First-principles data

Formula  Space group  System  Method  Remark  Result
tetragonal SbSn$_4$Sr$_3$  I4/mcm  Ba on the Sr site (11-fold site), substituted fraction x = 1/12  r2SCAN meta-GGA  -  DOS within ~0.4 eV of E$_F$ 0.468 states/eV per atom
orthorhombic RuSiTi  Pnma  Sb on the Si site, doped with 25% antimony  MS-PBEl  -  DOS within ~0.4 eV of E$_F$ 0.531 states/eV per atom
tetragonal Cu$_2$Ge$_4$HfTi  P4mm  -  HSE06 hybrid DFT  -  DOS within ~0.4 eV of E$_F$ 0.340 states/eV per atom
rhombohedral Ge$_3$Si$_{10}$Sn  R3m  neutral Sn antisite on the Si site (site 9 of 10), 42-atom supercell  HSE06 hybrid DFT  -  DOS within ~0.4 eV of E$_F$ 0.048 states/eV per atom
gamma titanium aluminide  -  Cr on the Al site, substituted fraction x = 1/16  HSEsol  -  DOS within ~0.4 eV of E$_F$ 0.608 states/eV per atom
orthorhombic tungsten diphosphide  Cmc2$_1$  Cu on the W site, substituted fraction x = 1/12  r2SCAN+SOC  -  DOS within ~0.4 eV of E$_F$ 0.198 states/eV per atom
tetragonal GaGe$_4$Rh$_3$Y$_2$  P-4m2  -  DFT (PBEsol)  -  DOS within ~0.4 eV of E$_F$ 0.475 states/eV per atom
Pd5AuInBi  Immm  -  r2SCAN meta-GGA  doubtful  DOS within ~0.4 eV of E$_F$ 0.408 states/eV per atom
monoclinic AuInSn  Cm  Pb on the In site (site 2 of 4), substituted fraction x = 1/12  DFT-LDA  -  DOS within ~0.4 eV of E$_F$ 0.372 states/eV per atom
D019 MoCo3  P63/mmc  Al substituting for Mo, 25% Al  PBEsol+SOC  -  DOS within ~0.4 eV of E$_F$ 1.195 states/eV per atom; net magnetic moment of the simulation cell (spin only) 0.005 Bohr magnetons; max. atomic spin moment m$_s$ 0.004 Bohr magnetons
hexagonal Co$_3$Zn  P-6m2  neutral Zn vacancy defect, 36-atom supercell  r2SCAN+rVV10  -  DOS within ~0.4 eV of E$_F$ 0.800 states/eV per atom; spin polarization near the Fermi level -60.01 %; max. atomic spin moment m$_s$ 1.925 Bohr magnetons
tetragonal Ir$_2$Zr  I4$_1$/amd  Ta on the Zr site, substituted fraction x = 1/8  vdW-DF3-opt2  -  DOS within ~0.4 eV of E$_F$ 0.567 states/eV per atom
monoclinic CoSc$_2$Si$_2$  C2/m  -  HSE06 hybrid DFT  -  DOS within ~0.4 eV of E$_F$ 0.486 states/eV per atom
δ-tungsten carbide  -  Fe on the W site, substituted fraction x = 1/18  r2SCAN+rVV10  doubtful: the average over energy may be far from the value at the Fermi level itself, and can even change the other way  DOS within ~0.4 eV of E$_F$ 0.151 states/eV per atom
tetragonal Al$_5$Co  I4/mcm  neutral Co vacancy defect, 24-atom supercell  r2SCAN+rVV10  -  DOS within ~0.4 eV of E$_F$ 0.314 states/eV per atom
VPd9Zn2  P4/mmm  neutral Zn vacancy, 48-atom cell  BEEF-vdW  -  DOS within ~0.4 eV of E$_F$ 0.949 states/eV per atom